DFT (PBEsol) gives the rhombohedral As1 Bi1 Lu1 Y1(112̄0) surface (space group R3m, No. 160) (slab thickness = 6.3 Å) a work function φ of 3.95 eV.

DFT (PBE) gives tetragonal Ca1 F4 Sr1 (space group P4/mmm, No. 123) a C44 of 25.60 GPa.

DFT (PBEsol) predicts that a (001)-oriented film of As1 In1 (~14 Å thick, outermost As replaced by Bi) (remark: doubtful) has a density of states within about 0.2 eV of the Fermi energy of 0.481 states/eV per atom.

SevenNet-l3i5 (machine-learned potential) predicts that Ruddlesden–Popper Cs₂CdCl₄ has a bulk modulus of 16 GPa.

DFT (PBEsol) predicts that the (10-10) surface of NbReSi (space group P-62m) (17.7 Å film) has a work function φ of 4.53 eV.

DFT (PBE) predicts that monoclinic Hf1 O9 Pb3 Ti1 Zr1 (space group Cm, No. 8) has a formation energy of -2.46 eV per atom.

r²SCAN+D3(BJ) gives the PbFCl-type ZrOS(100) surface (slab thickness = 3.6 Å) a calculated bandgap of 2.39 eV.

DFT (PBE) gives the rhombohedral Pb1 S1 Sn1 Te1(112̄0) surface (space group R3m, No. 160) (slab thickness = 11.0 Å) an average nearest-neighbor distance ⟨dNN⟩ of 2.766 angstrom, a height difference between the highest and lowest nuclei in the film of 8.948 angstrom and a shortest interatomic distance d_min of 2.632 angstrom.

DFT-LDA gives cubic Hf1 N4 Ti3 (space group Pm3̄m, No. 221) a bulk modulus of 309 GPa.

DFT (PBEsol) gives the (001) surface of TiRu2 (space group I41/amd) (11.7 Å film) a work function φ of 4.74 eV.

r²SCAN+D3(BJ) predicts that a 2D form of monoclinic Mo1 S2 Se2 W1 (space group Pm, No. 6) (3-layer) has an average nearest-neighbor distance ⟨dNN⟩ of 2.443 angstrom, a thickness between the outermost atoms of 16.27 angstrom and a mean interlayer spacing ⟨d⟩ of 6.425 angstrom.

DFT (PBEsol) predicts that a sheet of FeSe has a density of states within about 0.4 eV of the Fermi energy of 0.724 states/eV per atom.

DFT (PBEsol) predicts that the orthorhombic B2 Co1 Ni1(100) surface (space group Pmn2₁, No. 31) (slab thickness = 5.9 Å) has a work function φ of 5.33 eV.

DFT (PBE) predicts that boron on the carbon site (BC) in hexagonal C1 In1 Nb1 Ti1 (space group P6̄m2, No. 187) (1-in-8 replacement) has an a-axis lattice constant of 3.156 angstrom, a c lattice constant of 14.47 angstrom, a ⟨dNN⟩ (dopant site, 6-fold coordination) of 2.204 angstrom and a relative variation of the volume per atom of 0.778 %.

PET-MAD-S 1.6 (machine-learned potential) predicts that phosphorus on the carbon site (PC) (site 1 of 6) in trigonal C2 Nb1 Si1 (space group P3m1, No. 156) (1-in-18 replacement) has an energy of substitution of 0.17 eV.

PET-OMAD-S (machine-learned potential) gives InGaAlAs3 (space group Imm2) (remark: without LO-TO splitting) a highest-frequency Γ mode without LO–TO splitting of 352 cm-1.

MACE-MPA-0 (machine-learned potential) predicts that orthorhombic La2 Na2 O1 Sb2 (space group Imm2, No. 44) has a volume per atom of 27.5 A^3/atom.

DFT (r2SCAN) predicts that spinel MgIn2O4 (space group Fd-3m) has a formation energy of -2.13 eV per atom.

MACE-MPA-0 (machine-learned potential) gives rhombohedral O6 Sn2 Ti1 Zr1 (space group R3m, No. 160) a formation energy of -2.49 eV per atom.

PW91 gives neutral antisite copper on the cobalt sublattice (CuCo) in tetragonal Al2 Co1 Cu1 (space group P4/mmm, No. 123) (32-atom supercell, elemental reference states) (remark: doubtful: it includes the strain energy of another functional's geometry) a formation enthalpy of 0.89 eV.

DFT (PBE) predicts that a sheet of MnPS3 (space group C2/m) (1 layer) (remark: not the ground state) has a calculated bandgap of 0.00 eV. Measurements on bulk MnPS3 (monoclinic, C2/m) find a band gap of 3.0 eV.

DFT (PBEsol) predicts that the (11-20) surface of RuIr (space group P-6m2) (9.5 Å film) has a density of states within about 0.2 eV of the Fermi energy of 1.375 states/eV per atom.

DFT (PBEsol) predicts that magnesium on the lithium site (MgLi) in hexagonal Hg3 Li1 (space group P6₃/mmc, No. 194) (biaxial ε∥ = +1.2% on (0001), doping level 1/6) has an energy of substitution of 0.29 eV.

SevenNet-l3i5 (machine-learned potential) predicts that monoclinic La1 O8 Ta2 Y1 (space group P2, No. 3) has a bulk modulus of 123 GPa.